Crystal	Symmetry	Case	Theory	Nearest-neighbour K–N distance, charge state +2 [Å]	Magnitude of the K displacement from its lattice site for defect charge +2 [Å]	Nearest-neighbour K–N distance, charge state +1 [Å]	Magnitude of the K displacement from its lattice site for defect charge +1 [Å]	Nearest-neighbour K–N distance, charge state 0 [Å]	Magnitude of the K displacement from its lattice site for defect charge 0 [Å]
monoclinic GaAl7N8	Cm	K-for-Al substitution, ordered compound, not a random alloy, Wyckoff site 2a, 4 × N at d_avg = 1.90 Å	DD-RSH-CAM	2.34	0.02	2.33	0.09	2.31	0.16